Computed values

compound & system & method & remark & initial-state Ga 1s core-level shift (CLS) from the mean Ga binding energy in the defect-free film [eV] & initial-state Ga 1s core-level binding energy shift relative to the same atom in the defect-free structure [eV] \\
\hline
amorphous InGaZnO_x (In/Ga/Zn molar ratio 1/4/1) & Ga atom (bonded to 5 O; 2.45 Å from the defect) at an O vacancy holding two H (charge +2; as one H on metal and a hydroxyl; the missing O was bonded to 1 In, 1 Ga and 2 Zn; nearest metals Zn at 1.9 Å, Zn at 2.0 Å, Ga at 2.2 Å, In at 2.4 Å and Ga at 3.5 Å) & DFT (r2SCAN) & not checked against measurements; a learned potential made the glass; the structure isn't a minimum in HSE06; without the cell's charged background, about 0.2 eV higher per unit of positive charge; with the core hole its sign may differ & 0.38 & 0.01 \\
amorphous gallium-zinc oxide (1:1 Ga:Zn) & Ga atom (bonded to 4 O; 3.43 Å from the defect) at interstitial H (charge -1; as a hydroxyl; nearest metals Zn at 2.2 Å, Zn at 2.3 Å, Zn at 2.4 Å, Zn at 2.5 Å and Zn at 2.8 Å) & DFT (r2SCAN) & not checked against measurements; a learned potential made the glass; metals trap two of the electrons; includes a lasting rearrangement of the glass; without the cell's charged background, about 0.2 eV higher per unit of positive charge; with the core hole its sign may differ & -0.30 & -0.17 \\
amorphous Ga-Zn oxide (Ga:Zn = 1:2) & Ga atom (bonded to 4 O; 3.80 Å from the defect) (the higher in shift of 2 such) at an O vacancy with one H 3.9 Å away (charge -1; as H on metal; the missing O was bonded to 4 Zn; the metals nearest to the vacant site are Zn at 1.6 Å, Zn at 1.8 Å, Zn at 1.9 Å, Zn at 2.1 Å and Zn at 2.9 Å) & DFT (r2SCAN) & not checked against measurements; a learned potential made the glass; it may ionize in a larger cell; metals trap two of the electrons, and in HSE06 such forms are almost never as stable as charge +1; without the cell's charged background, about 0.2 eV higher per unit of positive charge; with the core hole its sign may differ & -0.75 & -0.33 \\
amorphous InGaZnO_x (In/Ga/Zn molar ratio 4/1/1) & Ga atom (bonded to 4 O; 3.14 Å from the defect) at interstitial H (charge -1; as H on metal; nearest metals Ga at 1.6 Å, Zn at 1.8 Å, In at 2.5 Å, Zn at 2.7 Å and Ga at 3.1 Å) & DFT (r2SCAN) & not checked against measurements; a learned potential made the glass; usually not the lowest form at this charge; includes a lasting rearrangement of the glass; without the cell's charged background, about 0.2 eV higher per unit of positive charge; with the core hole its sign may differ & 0.09 & 0.05 \\